Computed values

Q: What does r²SCAN+rVV10 give for Hf₀.₅Zr₀.₅O₂ in the antipolar Pbca structure, dual-substituted on the cation sublattice with 3.12% Ga and 3.12% P (stress-free, one quasi-random Hf15Zr15GaPO64 cell)?
A: The effective coordination number of Ga is 5.6, the mean bond length of Ga is 2.026 Å, the effective coordination number of Hf is 6.7, the mean bond length of Hf is 2.129 Å, the effective coordination number of Zr is 6.7 and the mean bond length of Zr is 2.142 Å.

Q: What does HSE06 on r²SCAN geometries give for an O atom (bonded to 1 Ga and 3 Zn; 3.93 Å from the defect) at interstitial H (charge -1; as a hydroxyl; nearest metals Zn at 2.4 Å, Zn at 2.5 Å, Ga at 2.6 Å, Zn at 2.7 Å and Ga at 3.2 Å) in amorphous Ga-Zn-O with Ga:Zn = 1:2 (remark: such values missed their lab check; a learned potential made the glass; the structure isn't a minimum in HSE06; metals trap two of the electrons, and in HSE06 such forms are almost never as stable as charge +1; includes a lasting rearrangement of the glass)?
A: The quadrupole coupling C_Q of ¹⁷O is -2.97 MHz.

Q: What does HSE06-D3(BJ)//r²SCAN+rVV10 give for the etch step *ZnF + HF(g) → *ZnF-F + H (on 1 S) (HF splitting its H-F bond; once the site has reacted with 1 HF) on adsorbate-free zinc-blende ZnS(110) surface (1.22 nm² cell) (remark: not checked against measurements; a barrierless path may exist; a higher saddle may lie on the way; the saddle covers only a later part of the step; the saddle covers only part of the step)?
A: The reverse barrier is 0.20 eV.

Task: estimate the r2SCAN result for an O atom (bonded to 1 In and 3 Zn; 3.60 Å from the defect) at an O vacancy with one H 2.6 Å away (charge -1; as H on metal; the missing O was bonded to 2 In and 1 Zn; the metals nearest to the vacant site are Zn at 1.7 Å, In at 1.7 Å, In at 1.9 Å, In at 3.2 Å and Zn at 3.7 Å) in amorphous In-Zn-O with In:Zn = 1:2 (remark: not checked against measurements; a learned potential made the glass; metals trap two of the electrons, and in HSE06 such forms are almost never as stable as charge +1; without the cell's charged background, about 0.2 eV higher per unit of positive charge; with the core hole its sign may differ).
Answer: initial-state O 1s binding-energy shift (relative to its element's mean in the defect-free film) 0.26 eV and initial-state O 1s binding-energy shift (relative to the same atom without the defect) -0.16 eV

Task: estimate the r²SCAN+rVV10 on rev-vdW-DF2 geometries result for an ordered monolayer of the thiol C10H5F17S (R-SH → RS* + ½ H2, R = 1H,1H,2H,2H-perfluorodecyl) on bare Pd(111) (3.81 molecules per nm², 1 per cell) (remark: this kind of calculation missed its lab check; r2SCAN+rVV10's magnetism here may be an artefact; such changes were mostly too negative).
Answer: change in work function on coating 0.20 eV

Task: estimate the RPBE//rev-vdW-DF2 result for Cu(Me-amd) adsorbed on Al-terminated θ-CuAl2(001) precovered with 2.7 CH3CH(CH2)CH3 per nm² (1.46 nm² cell, Me-amd: N,N'-dimethylacetamidinate) (remark: the same calculation in rev-vdW-DF2 missed its lab check on clean surfaces; the surface itself rearranges; the search may have missed a lower arrangement of the layer).
Answer: adsorption energy (negative if bound) -2.48 eV

Task: estimate the RPBE//rev-vdW-DF2 result for the dissociation of adsorbed TiF₃ into adsorbed TiF₂ and F on the Si/Ti-terminated Ti₅Si₃(0001) surface (remark: the program warned about an electronic state).
Answer: activation barrier from the adsorbed reactant 0.52 eV

Task: estimate the r2SCAN result for a Ga atom (bonded to 4 O; 3.72 Å from the defect) at an O vacancy (charge 0; the missing O was bonded to 3 Ga; nearest metals Ga at 1.5 Å, Ga at 1.6 Å, Ga at 2.4 Å, In at 3.4 Å and Ga at 3.4 Å) in amorphous In-Ga-O with In:Ga = 1:1 (remark: such values missed their lab check; a learned potential made the glass).
Answer: quadrupole coupling C_Q of ⁷¹Ga 16.8 MHz and field-gradient asymmetry η 0.28

Q: What does PBEsol give for the band of the Si-H stretch of SiH bonded to three Si (3 modes per cell) at the reacting site before the step Si-H* + Hf(NEt2)4 → Si-Hf(NEt2)3* + HNEt2 on Si(100)-(2×1):H with one H bonded to each Si of every dimer (1.2 nm² cell) (remark: not checked against measurements)?
A: The infrared intensity (per cell, field normal to the surface) is 41 km/mol.

Q: What does HSE06 on r²SCAN geometries give for an O atom (bonded to 3 In and 1 Ga; 2.80 Å from the defect) at an O vacancy (charge +2; the missing O was bonded to 2 In and 1 Ga; nearest metals In at 2.0 Å, In at 2.1 Å, Ga at 2.4 Å, In at 2.9 Å and Ga at 3.4 Å) in amorphous In-Ga-O with In:Ga = 2:1 (remark: such values missed their lab check; a learned potential made the glass; includes a lasting rearrangement of the glass)?
A: The quadrupole coupling C_Q of ¹⁷O is -3.14 MHz.

Task: estimate the rev-vdW-DF2 result for parallel bilayer GaS sliding from the AbbA BccB to the AbbA CaaC configuration (under a vertical pressure of 8 GPa, sites lettered from the bottom, anions in capitals) (remark: the same calculation in r2SCAN+rVV10 missed its lab check).
Answer: width of a shear domain wall (Frenkel-Kontorova model) 1.84 nm

Q: What does r2SCAN give for an O atom (bonded to 2 Ga and 1 Zn; 3.12 Å from the defect) at interstitial H (charge -1; as H on metal; nearest metals Ga at 1.5 Å, Zn at 2.2 Å, Ga at 2.7 Å, Ga at 3.0 Å and Ga at 3.3 Å) in amorphous Ga-Zn oxide (Ga:Zn = 5:1) (remark: such values missed their lab check; a learned potential made the glass; usually not the lowest form at this charge; includes a lasting rearrangement of the glass)?
A: The quadrupole coupling C_Q of ¹⁷O is 4.72 MHz and the field-gradient asymmetry η is 0.24.